DFT results

[rev-vdW-DF2] SeI2 (P42/mnm): calculated E_gap = 0.71 eV
[GLLB-SC] ScGe2SbSe5 (P3m1): hole effective mass (harmonic mean over directions) = 0.488 m_0
[GGA-PBE] CoPtGeSi (P21), -2.4% axial strain in the [100] direction: D(E) averaged from about 0.2 eV below to about 0.2 eV above EF = 0.529 states/eV per atom, strain energy Es = 2.492 meV/atom, σ (uniaxial, tension positive) = -2.320 GPa
[GGA-PBE] HfSTe, 2D sheet, ε_biax = -0.5% in plane: work function = 4.68 eV